## wurtzite ZnO in P63mc, F on O's site next to a vacancy of Zn, charge 0, spin 1/2, about C1 symmetry, nucleus: O with 3 Zn at 1.89 Å, 3.53 Å from the atom with the most spin
HSE results
PAW-sphere p spin population of the atom: 0.016 electrons